First-principles data

Q: What does r2SCAN give for a Ga atom (neighbours O at 1.82, 1.84, 1.85 and 1.91 Å; nearest metal Ga at 2.89 Å; 3.97 Å from the defect) at an O vacancy holding one H (charge 0; as H on metal; the missing O was bonded to 3 Ga; nearest metals Ga at 1.8 Å, Ga at 2.3 Å, Ga at 2.8 Å, Ga at 3.1 Å and Ga at 3.6 Å) in amorphous Ga2O3 (remark: not checked against measurements; a learned potential made the glass; this method's Ga and In couplings were 30 to 70% too small in two measured radicals; the isotropic part lacks core polarization; this form is never the stable one in HSE06)?
A: The ⁶⁹Ga isotropic hyperfine coupling constant is 256 MHz, the principal value of A(⁶⁹Ga) with the smallest magnitude is 248 MHz, the intermediate-magnitude ⁶⁹Ga A-tensor principal component is 248 MHz and the gallium-69 principal hyperfine parameter A of largest magnitude is 272 MHz.

Task: estimate the RPBE//rev-vdW-DF2 result for the reaction Sc(MeCp)3(g) + 1/3 Si3H8(g) → ScSi(s) + 3 cyclo[C(CH2)CHCHCHCH](g) + 17/6 H2(g) (remark: this method missed its lab check, putting depositions too far uphill).
Answer: E_elec(products) − E_elec(reactants) 4.40 eV, ΔrG at 200 °C, pi = 1 bar for every gas 0.97 eV, ΔrG at 300 °C, pi = 1 bar for every gas 0.37 eV and ΔrG at 400 °C, pi = 1 bar for every gas -0.22 eV